Task: estimate the PBEsol result for TaCo (Pm-3m) (remark: not the ground state; doubtful).
Answer: density of states N(E) averaged over approximately E<sub>F</sub> ± 0.2 eV 1.479 states/eV per atom and degree of spin polarisation around E<sub>F</sub> -11.70 %

Q: What does PW91 give for CoNiAs2 (P-3m1)?
A: The density of states N(E) averaged over approximately E<sub>F</sub> ± 0.2 eV is 0.674 states/eV per atom and the ⟨v<sub>F</sub>⟩ is 4.378 10⁵ m/s.

Q: What does PBE give for AuCuAl4 (I422) (+1% uniaxial strain along [001])?
A: The density of states N(E) averaged over approximately E<sub>F</sub> ± 0.2 eV is 0.346 states/eV per atom.

Task: estimate the PBE result for PbZnTe<sub>2</sub> (R-3m, No. 166) (constrained to the PbCdTe<sub>2</sub> lattice).
Answer: density of states N(E) averaged over approximately E<sub>F</sub> ± 0.2 eV 0.194 states/eV per atom and ⟨v<sub>F</sub>⟩ 5.202 10⁵ m/s

Q: What does revPBE give for NbMnPb<sub>2</sub>Si<sub>2</sub> (C2/m, No. 12)?
A: The density of states N(E) averaged over approximately E<sub>F</sub> ± 0.2 eV is 0.598 states/eV per atom, the degree of spin polarisation around E<sub>F</sub> is -23.11 % and the maximum site-projected spin moment is 3.647 Bohr magnetons.

Q: What does PBE give for Au<sub>5</sub>Ag (P2/m, No. 10)?
A: The density of states N(E) averaged over approximately E<sub>F</sub> ± 0.2 eV is 0.268 states/eV per atom.

Q: What does r2SCAN give for V<sub>4</sub>CN<sub>3</sub> (Pm-3m, No. 221) (ε_[001] = -2.4%, uniaxial)?
A: The density of states N(E) averaged over approximately E<sub>F</sub> ± 0.2 eV is 0.719 states/eV per atom and the σ (uniaxial, tension positive) is -17.87 GPa.

Q: What does r2SCAN give for NiSc<sub>2</sub>O<sub>4</sub> (I4/mmm, No. 139)?
A: The density of states N(E) averaged over approximately E<sub>F</sub> ± 0.2 eV is 0.093 states/eV per atom, the degree of spin polarisation around E<sub>F</sub> is -4.60 % and the maximum site-projected spin moment is 1.581 Bohr magnetons.

Task: estimate the rev-vdW-DF2 result for CoAuSn<sub>4</sub> (C2/m, No. 12).
Answer: density of states N(E) averaged over approximately E<sub>F</sub> ± 0.2 eV 0.603 states/eV per atom, degree of spin polarisation around E<sub>F</sub> -4.01 % and maximum site-projected spin moment 0.557 Bohr magnetons

Q: What does SCAN give for MnCoPd3Cu3 (P-4m2)?
A: The density of states N(E) averaged over approximately E<sub>F</sub> ± 0.2 eV is 1.064 states/eV per atom, the degree of spin polarisation around E<sub>F</sub> is -73.50 % and the maximum site-projected spin moment is 4.184 Bohr magnetons.

Task: estimate the PBE result for NiGa<sub>2</sub>Se<sub>4</sub> (I-42m, No. 121).
Answer: density of states N(E) averaged over approximately E<sub>F</sub> ± 0.2 eV 0.619 states/eV per atom, degree of spin polarisation around E<sub>F</sub> -60.63 % and maximum site-projected spin moment 1.067 Bohr magnetons

Q: What does LDA give for ordered Sn<sub>0.5</sub>Si<sub>1.5</sub>GeC (Pm, No. 6) (remark: doubtful: the k-mesh, or the interpolation on it, may be too coarse)?
A: The density of states N(E) averaged over approximately E<sub>F</sub> ± 0.2 eV is 0.229 states/eV per atom.